First-principles data

NbTiO3N [P2_1/c, no. 14] by r2SCAN meta-GGA → shear modulus 103 GPa, Young's modulus (Y) 262 GPa
Nb4Ta4Ba7CsO24 [P4mm, no. 99] by r2SCAN meta-GGA → shear modulus 103 GPa, Young's modulus (Y) 262 GPa
Sc4Nd3CaTe8 [P-3m1, no. 164] by r2SCAN meta-GGA → shear modulus 33 GPa, Young's modulus (Y) 83 GPa
ZnP2N4 [R-3, no. 148] by r2SCAN meta-GGA → shear modulus 108 GPa, Young's modulus (Y) 280 GPa
SnZr2 [P6_3/mmc, no. 194] by DFT (PBEsol) → shear modulus 59 GPa, Young's modulus (Y) 151 GPa
Ta2ZrMg5N8 [Cm, no. 8] by r2SCAN meta-GGA → shear modulus 48 GPa, Young's modulus (Y) 128 GPa
α-hafnium molybdate by r²SCAN+rVV10 → shear modulus 19 GPa, Young's modulus (Y) 49 GPa
TlPbZrTaO6 [R3m] by r2SCAN meta-GGA → shear modulus 61 GPa, Young's modulus (Y) 161 GPa
magnesium cobaltite (MgCo2O4) [Cmcm, no. 63] by r2SCAN meta-GGA → shear modulus 125 GPa, Young's modulus (Y) 316 GPa
PtIrHfScSb2 [P3m1, no. 156] by r²SCAN+rVV10 → shear modulus 70 GPa, Young's modulus (Y) 181 GPa
HfLu4O8 [Cmc2_1, no. 36] by r2SCAN meta-GGA → shear modulus 50 GPa, Young's modulus (Y) 136 GPa
GeSi2As3 [Cmc2_1, no. 36] by r²SCAN+rVV10 → shear modulus 27 GPa, Young's modulus (Y) 65 GPa
AlCr6Si2B6 [Cmmm, no. 65] by DFT (PBEsol) → shear modulus 171 GPa, Young's modulus (Y) 424 GPa
Al7Ga5O16 [P6_3/mmc, no. 194] by r2SCAN meta-GGA → shear modulus 82 GPa, Young's modulus (Y) 209 GPa
IrAsS [Pbca, no. 61] by r²SCAN+rVV10 → shear modulus 115 GPa, Young's modulus (Y) 285 GPa
Li2ScZrSb8O15N [C2] by r²SCAN+rVV10 → shear modulus 19 GPa, Young's modulus (Y) 51 GPa
Cu2CaK4O4 [P4_12_12, no. 92] by r²SCAN+U → shear modulus 9 GPa, Young's modulus (Y) 25 GPa
Y2NH2 [P-3m1, no. 164] by r²SCAN+D4 → shear modulus 83 GPa, Young's modulus (Y) 203 GPa
RbErCdCl6 [P312] by r²SCAN+rVV10 → shear modulus 6 GPa, Young's modulus (Y) 15 GPa
InRbTe2 [I4/mcm, no. 140] by r²SCAN+rVV10 → shear modulus 13 GPa, Young's modulus (Y) 33 GPa
Zn3In2As2Se2S [Imm2] by r2SCAN meta-GGA → shear modulus 30 GPa, Young's modulus (Y) 77 GPa
WZn3S4 [P-43m, no. 215] by r2SCAN meta-GGA → shear modulus 30 GPa, Young's modulus (Y) 80 GPa
Fe5Lu9C9 [P2_1/m, no. 11] by r2SCAN meta-GGA → shear modulus 79 GPa, Young's modulus (Y) 195 GPa
LuMg2N2 [P-3m1] by r²SCAN+rVV10 → shear modulus 45 GPa, Young's modulus (Y) 113 GPa
W2V2BiSmO12 [P2_1, no. 4] by r²SCAN+U → shear modulus 66 GPa, Young's modulus (Y) 171 GPa
Sc5N4H [I4/m, no. 87] by r2SCAN meta-GGA → shear modulus 124 GPa, Young's modulus (Y) 300 GPa
Mn3Sr4O10 [Cmce, no. 64] by r²SCAN+U → shear modulus 61 GPa, Young's modulus (Y) 156 GPa
HgSrNaKSbAs [Pmc2_1, no. 26] by r2SCAN meta-GGA → shear modulus 15 GPa, Young's modulus (Y) 37 GPa
B2O3NH3 [R3] by r2SCAN meta-GGA → shear modulus 26 GPa, Young's modulus (Y) 69 GPa
Y4CuTe4 [Pnma] by r2SCAN meta-GGA → shear modulus 28 GPa, Young's modulus (Y) 73 GPa
AlInO2 [Fd-3m, no. 227] by r2SCAN meta-GGA → shear modulus 33 GPa, Young's modulus (Y) 90 GPa
Sc4SbS2 [Cmcm, no. 63] by r2SCAN meta-GGA → shear modulus 48 GPa, Young's modulus (Y) 122 GPa